DFT results

GGA-PBEsol run on Ta (Im-3m, cubic), kink in the step along [1-11] on the (110) surface, kinked (13 11 -4) surface without reconstruction, kink separation 9.5 Å, terraces of width 9.6 Å, 7-coordinate tantalum atom counting bonds up to 3.41 Å finished: displacement u⊥ from the bulk lattice site (normal to the vicinal plane, positive outwards) = -0.29 angstrom, mean bond strain with respect to the bulk crystal = -4.8 %, occupied d-band center relative to the Fermi level = -1.49 eV
LAK on r2SCAN geometries run on amorphous phase of In-Ga-Zn-O with 2:3:1 cation stoichiometry, In atom (bonded to 6 O at 2.07 to 2.40 Å), pristine, quenched model 3 (remark: such values missed their lab check, which had only other elements; a learned potential made the glass) finished: C_Q(¹¹⁵In) = -253 MHz
HSE06 (relaxed in HSE06) run on Cl on O's site in amorphous Ga-Zn oxide (Ga:Zn = 1:1), Fermi level at the conduction band minimum, against ½Cl2 and ½O2 (remark: a learned potential made the glass; not checked against measurements; some of its traps are shallow in r2SCAN, and may ionise in a larger cell) finished: σ of the defect formation energy E^f over all sampled sites for q = -1 = 0.44 eV
rev-vdW-DF2 run on two-layer MoSSe stack with atomic planes Se, Mo, S, S, Mo, Se from bottom to top, under interlayer sliding from AbA BcB into AbA CaC stacking, P = 8 GPa along the layer normal, ABC notation starting at the bottom, uppercase for anion sites (remark: not checked against measurements; sensitive to the choice of valence shells) finished: sliding energy barrier = 62.12 meV per unit cell, interlayer sliding barrier per unit area = 6.885 meV/Å², maximum shear stress along the interlayer sliding path = 1841 MPa
r2SCAN+rVV10 run on a shorted capacitor of tetragonal (P4mm) BaTiO3 (001) between Pt(001) electrodes, 17 cation planes thick, ending in BaO, fcc Pt strained to fit the film, abrupt single-domain model, with Sr in place of all the outermost cations at its top interface, polarized toward the top interface, at the interface that the polarization points away from (remark: not checked against measurements) finished: film–electrode spacing, measured from the outermost cations to the first electrode plane = 2.65 angstrom, first-layer buckling of the electrode = 0.46 angstrom, areal Bader charge density of the nearer half of the electrode = -0.10 e/nm², average net charge on the film's outermost oxygen atoms from Bader analysis = -1.18 e, maximum height of the film's O atoms above its outermost cation plane = 0.31 angstrom
collision-limit rate theory on PW6B95-D3(BJ)//ωB97X-D3(BJ) run on ligand redistribution ZrHCl3(g) + BH3(g) → ZrH2Cl2(g) + BH2Cl(g) (remark: not checked against measurements; no saddle was found, and the real rate may be far lower; the pair may be trapped as a complex) finished: upper bound on log10 k_HPL at 100 °C (k in cm³/molecule/s) = -24.1, upper bound on log10 k_HPL at 200 °C (k in cm³/molecule/s) = -20.7, upper bound on log10 k_HPL at 300 °C (k in cm³/molecule/s) = -18.5, upper bound on log10 k_HPL at 400 °C (k in cm³/molecule/s) = -16.9
PBEsol on HSE06 geometries run on diamond-cubic Ge (Fd-3m), Mn on Ge's site, at the measured lattice, charge -1, spin 2, about Cs symmetry, nucleus: Ge with 4 Ge at 2.43 to 2.45 Å, 4.04 Å from the atom with the most spin finished: site spin magnetisation (Voronoi-cell integration) = 0.010 electrons
r2SCAN-D4//ωB97X-D3(BJ) run on the gas-phase dissociative electron attachment e⁻ + AsCl2(OiPr) → AsCl2⁻ + OiPr (remark: not checked against measurements; a ground state's spin is unsure) finished: thermodynamic threshold (T = 0 K) = 1.46 eV
r2SCAN+rVV10 run on wurtzite AlN co-doped with 25% Mg and 25% Zr on the cation sublattice, with the dopants restricted to every other basal plane, Al24Mg12Zr12N48 cell at its equilibrium lattice parameters (remark: this method missed its lab check) finished: k_t² = 16.6 %
HSE run on α-Al2O3, silver interstitial, spin magnetic moments of 2 and 1 μB in charge states +3 and +2, respectively (remark: the same atoms are lower as another defect; such energies were too low in their lab check) finished: vertical emission energy for radiative electron capture at charge state +3 = 5.85 eV, vertical photoionisation energy for hole release from charge state +3 = 2.27 eV
PBEsol on HSE06 geometries run on wurtzite AlN (P63mc, hexagonal), complex formed by scandium at the aluminum position and a nitrogen vacancy defect, charge 0, spin 1/2, about Cs symmetry, nucleus: Al with 4 N at 1.87 to 1.90 Å, 5.35 Å from the atom with the most spin, mean of 2 alike finished: quadrupole coupling constant CQ(²⁷Al) = 2.00 MHz, site spin magnetisation (Voronoi-cell integration) = 0.009 electrons
ωB97M(2) with measured sublimation enthalpies and rev-vdW-DF2's formation energy of the solid run on the reaction 5/3 Al(CH3CH(CH2)CH3)3(g) + Co(tmeda)Cl2(g) → CoAl(s) + 2/3 AlCl3(g) + tmeda(g) + 5 CH3C(CH2)CH3(g) + 5/2 H2(g), tmeda: tetramethylethylenediamine (remark: the same calculation in ωB97M-V missed its lab check) finished: enthalpy of reaction at 298 K = 1.69 eV
rev-vdW-DF2 run on pristine Ru(0001), band of the C-C stretch of CH3 bonded to C (mixed with the rock of CH3 bonded to C; the highest in wavenumber of 4 such; 2 modes per cell) at the reacting site after the step SiH3(NiPr2) → SiH3* + NiPr2*, lateral cell size 1.0 nm² (remark: not checked against measurements; the product may have lower forms) finished: infrared intensity per cell for polarization perpendicular to the surface = 2.2 km/mol
r2SCAN+rVV10 run on glassy ZnSnO3, reaction Zn-O + NH3 → Zn-NH2 + H-O of one molecule with one Zn-O bond, at one 1.96 Å bond picked for a low product, with the attacked Zn bonded to 4 O, and the leaving O to 3 Zn and 1 Sn at angles of 98°, 109° and 148° to the bond, in the product (remark: a learned potential made the glass; other bonds change too; the attacked bond doesn't fully break) finished: separation between the Zn under attack and the departing O = 2.05 angstrom, distance between the attacked Zn and the N of the molecule = 2.00 angstrom, separation of the migrating hydrogen from the molecule-derived nitrogen = 3.12 angstrom, distance between the leaving O and the transferred H = 0.98 angstrom
HSE run on oxygen vacancy (V_O) close to the interface between amorphous HfO2 and amorphous SiO2 (model 2), 0.3 Å into the amorphous HfO2 from interface 1, total charge 0, reaction: the O vacancy + H2 → 2 H on its cations (remark: one path at one site in one model; the H2 is bound to the site; may include a change elsewhere in the stack; not checked against measurements) finished: reverse barrier = 1.33 eV
rev-vdW-DF2 run on CH3CO on the (111) surface of rhodium precovered with 11.9 oxygen atoms per nm², simulation cell of 1.01 nm² in the surface plane (remark: this method missed its lab check on clean surfaces) finished: formation energy (gas-phase references: CH4, H2O, H2) = 2.22 eV, ΔE_ads relative to the clean surface (positive = weaker adsorption) = 0.80 eV
HSE06 ΔSCF on r2SCAN+rVV10 geometries run on fluorinated (-111) surface of monoclinic HfO2 with 18.3 F atoms per nm², surface F atom (bonded to Hf; 0.5 Å below the adsorbate-free surface's top heavy atom) beside intact adsorbed CF3COOH, coverage 0.76 × 10¹⁴ cm⁻² (remark: its lab check passed, but had no case like this; the surface is metastable, as it has a lower form; a bond of the surface opens) finished: EB(F 1s) (adsorbate-free surface E_vac = 0, calibrated to one experimental line) = 691.15 eV
HSE06 on r2SCAN geometries run on InGaZnO4 (R3m) with As on 11.1% of the In sites (1.4×10²¹ cm⁻³), crystal with Ga and Zn in separate layers, periodic array of neutral dopants, at the undoped r2SCAN lattice, site symmetry m, no spin-orbit coupling (remark: not checked against measurements; another form is close in energy, and other methods may prefer it) finished: calculated in-gap impurity band centroid above the valence band edge = 1.24 eV, calculated minimum energy E_min of the impurity-derived gap states (vs. VBM) = 1.03 eV, calculated E_max(in-gap impurity band) − Ev = 1.28 eV, in-gap impurity band (IB) occupancy = 100 %, As character of the in-gap impurity band = 26 %, weight on the first coordination shell of As of the impurity band (IB) within the bandgap = 60 %
DD-PBE0 on HSE06 geometries run on monoclinic ZrO2, complex formed by hafnium at the zirconium position and nitrogen at the oxygen position, charge +2, spin 1/2, on the O site with 3 Zr at a mean 2.09 Å, about C1 symmetry, nucleus: Hf with 6 O at 2.06 to 2.25 Å and 1 N at 2.24 Å, part of the defect, 2.24 Å from the atom with the most spin finished: site spin magnetisation (Voronoi-cell integration) = -0.004 electrons
harmonic transition-state theory on rev-vdW-DF2 run on the reaction CHC(O)O* + O* → CC(O)O* + OH* on Ir(100) (remark: this method missed its lab check on barriers) finished: base-10 logarithm of the per-site forward rate constant in s⁻¹ at 200 °C and unit coverages = 6.4, base-10 logarithm of the per-site forward rate constant in s⁻¹ at 300 °C and unit coverages = 7.6, base-10 logarithm of the per-site forward rate constant in s⁻¹ at 400 °C and unit coverages = 8.4, base-10 logarithm of the per-site reverse rate constant in s⁻¹ at 300 °C and unit coverages = 8.8
HSE06 on r2SCAN+rVV10 geometries run on a bilayer of PtSSe (S-Pt-Se from the bottom) on HfS2 in AbC BaC stacking, sites lettered from the bottom, anions in capitals, strained to a common lattice (remark: not checked against measurements) finished: calculated energy gap = 1.6 eV
LAK on r2SCAN geometries run on amorphous phase of In-Ga-Zn-O with 4:1:1 cation stoichiometry, In atom (neighbours O at 2.05, 2.07, 2.16, 2.19 and 2.29 Å; nearest metal In at 3.16 Å; 1.97 Å from the defect) at an O vacancy (charge +2; the missing O was bonded to 4 In; nearest metals In at 2.0 Å, In at 2.3 Å, In at 2.5 Å, In at 2.6 Å and In at 3.1 Å) (remark: such values missed their lab check, which had only other elements; a learned potential made the glass; includes a lasting rearrangement of the glass) finished: C_Q(¹¹⁵In) = -219 MHz, asymmetry parameter η of the electric field gradient tensor = 0.26
HSE06 on r2SCAN geometries run on InP (F-43m, cubic), S on P's site at the P core of the 30° Shockley partial, Burgers vector 1/6⟨112⟩, line along ⟨110⟩, glide plane (111), core structure: glide set, with its core atoms paired along the line, one defect per 16.7 Å of line (remark: the same calculation in r2SCAN missed its lab check in Si; includes the potential of a charged line, which depends on the cell) finished: defect–dislocation binding energy at EF = EV + 0.55 eV, positive for attraction = 0.03 eV, defect–dislocation binding energy at EF = EV + 1.29 eV, positive for attraction = 1.16 eV
r²SCAN run on a-InGaO (In:Ga = 3:1), In atom (neighbours O at 2.02, 2.28, 2.31, 2.35 and 2.55 Å; H at 1.72 Å; nearest metal In at 3.27 Å; 1.72 Å from the defect) at an O vacancy holding one H (charge -1; as H on metal; the missing O was bonded to 3 In and 1 Ga; nearest metals Ga at 1.7 Å, In at 1.9 Å, In at 2.4 Å, In at 2.5 Å and In at 3.6 Å) (remark: not checked against measurements; a learned potential made the glass; it may ionize in a larger cell; metals trap two of the electrons, and in HSE06 such forms are almost never as stable as charge +1; without the cell's charged background, about 0.2 eV higher per unit of positive charge; with the core hole its sign may differ) finished: initial-state ΔBE(In 1s) vs. the In mean in the defect-free film = 0.28 eV, initial-state In 1s core-level shift (CLS) from the same atom's binding energy in the pristine structure = 0.01 eV